| Crystal | Symmetry | System | Theory | Remark | Result |
|---|---|---|---|---|---|
| gaseous ReH3 | - | name: rhenium trihydride | binary-encounter-Bethe (BEB) theory on Hartree-Fock orbitals with an ωB97M-V threshold | not checked against measurements; Hartree-Fock's electronic state may differ from DFT's; a ground state's spin is unsure | total electron-impact ionization cross section at 10 eV 0.107 Å²; total electron-impact ionization cross section at 12 eV 0.378 Å²; total electron-impact ionization cross section at 15 eV 1.34 Å²; total electron-impact ionization cross section at 20 eV 3.15 Å²; total electron-impact ionization cross section at 30 eV 5.24 Å²; total electron-impact ionization cross section at 50 eV 6.54 Å² |
| gas-phase ion-pair formation e⁻ + Ir(allyl)2 → Ir(allyl)⁺ + allyl⁻ + e⁻ | - | - | CCSD(T)//ωB97X-D3(BJ) | not checked against measurements | thermochemical threshold energy at 0 K 10.19 eV |
| SiF3CH3(a) → SiF2CH3(a) + F(a) on the Si-terminated (10-12) face of NbSi2 | - | - | r2SCAN+rVV10//rev-vdW-DF2 | not checked against measurements | reaction energy (each species adsorbed separately) -0.14 eV |
| nickel monoaluminide (NiAl) | Pm-3m | free-standing (111) slab, 1.07 nm thick,, conduction along [10-1] at 300 K, ordered array of 7.1 fluorine adatoms per nm² on the upper face of 13 atomic layers ending in aluminum on both sides | r²SCAN | not checked against measurements | ballistic conductance per width (Fermi level shifted by -0.2 eV) 10.5 G₀/nm; ballistic conductance per width (Fermi level shifted by -0.1 eV) 8.76 G₀/nm; ballistic conductance per width (Fermi level shifted by +0.1 eV) 10.2 G₀/nm; ballistic conductance per width (Fermi level shifted by +0.2 eV) 9.61 G₀/nm |
| clean (110) surface of tungsten | - | reaction [C4H10O3P]H* + Hf(MeCp)2Me(OMe) → [C4H10O3P]Hf(MeCp)2(OMe)* + CH4 (Hf(MeCp)2Me(OMe) = methoxo(methyl)bis(methylcyclopentadienyl)hafnium) at a full inhibitor layer of butylphosphonic acid (bound by BuPO3H2 → PC4H10O3* + ½ H2; 5.4 per nm²), less one molecule per cell,, 1.48 nm² surface unit cell, gas-phase pressure of 10 Pa | transition-state theory on r2SCAN+rVV10 | not checked against measurements; a spectator ligand has slipped on or left its metal; the reference layer relaxed to a lower form; with estimated vibrations | log10 of the reverse rate constant in s⁻¹ (250 °C) 7.5 |
| silicon (Si) | - | W on a lattice site, total spin moment of 2 μB in the 0 charge state and 1 μB in the -1 charge state | HSE | such barriers missed their lab check, and real ones can be far lower | classical capture barrier from the configuration-coordinate curves (electron capture at charge 0) 0.00 eV; Marcus capture barrier (electron capture at charge 0) 0.00 eV |
| Al2O3 on In3GaZn2O8 (both amorphous) | - | O atom (bonded to 1 H at 0.98 Å, 1 Zn at 1.99 Å and 1 In at 2.15 Å; bonded to the added H; 1.5 Å into the amorphous In3GaZn2O8 from the interface) at an O vacancy with added 2 H (charge +4; 2.0 Å into the amorphous In3GaZn2O8 from the interface) in a stack | r2SCAN ΔSCF on HSE06 geometries | atoms' shifts narrowly missed their lab check; one small model of the interface; includes a wider rearrangement of the stack; the passivant doesn't stay bonded at the defect | core-level O 1s binding-energy shift (relative to the same atom without the defect) 2.61 eV |
| amorphous Si3N4 surface with 4.3 NH2 nm⁻² and 4.3 NH nm⁻² | - | reaction N-H* + SiH(NMe2)3 → N-Si(NMe2)3* + H2 (SiH(NMe2)3 = tris(dimethylamino)silane), 1.16 nm² surface unit cell, gas-phase pressure of 10 Pa | transition-state theory on r2SCAN+rVV10 | this method missed its lab check on sticking probabilities; its edge-sharing tetrahedra may be unusually reactive; one patch of a glass that a learned potential made; the adsorbed and transition states count from slightly different forms of the surface; the slab has a lower form; with estimated vibrations | log10 of the prefactor of the reaction from the adsorbed state in s⁻¹ (250 °C) 11.5; log10 of the rate constant of the reaction from the adsorbed state in s⁻¹ (250 °C) -4.8 |
| gaseous FeF3 | - | name: iron trifluoride | ωB97X-D3(BJ) | - | harmonic wavenumber (mode 1 of 6 in ascending order) 140 cm-1; harmonic wavenumber (mode 2 of 6 in ascending order) 155 cm-1; harmonic wavenumber (mode 3 of 6 in ascending order) 159 cm-1; harmonic wavenumber (mode 4 of 6 in ascending order) 661 cm-1; harmonic wavenumber (mode 5 of 6 in ascending order) 740 cm-1; harmonic wavenumber (mode 6 of 6 in ascending order) 741 cm-1 |
| amorphous InGaZnO4 of low density (5.53 g/cm³) | - | Ga atom (bonded to 4 O; 3.60 Å from the defect) at an O vacancy holding one H (charge +1; as H on metal; the missing O was bonded to 1 In, 1 Ga and 2 Zn; nearest metals Ga at 1.9 Å, Zn at 2.0 Å, In at 2.3 Å, Zn at 2.6 Å and Ga at 3.5 Å) | HSE06 on r2SCAN geometries | such values missed their lab check; a learned potential made the glass | quadrupole coupling C_Q of ⁷¹Ga 15.5 MHz |
| β-ZrF4(100) with one added ZrF4 unit | - | reaction Zr(NH3)2* + 4 F* → ZrF4(NH3)2(g) at the added Zr atom (originally bonded to 6 F), 1.54 nm² cell | rev-vdW-DF2//r2SCAN+rVV10 | not checked against measurements | desorption energy of the etch product 2.41 eV |
| gaseous MoCp(CO)(NO)⁺ | - | doublet, cation of: carbonyl(cyclopentadienyl)(nitrosyl)molybdenum | ωB97X-D3(BJ) | - | shortest Mo-C distance (center to ligand) 2.108 Å; longest Mo-C distance (center to ligand) 2.360 Å; Mo-N distance 1.799 Å; C-Mo-Cp angle 119 degrees; C-Mo-N angle 90 degrees; Cp-Mo-N angle 122 degrees |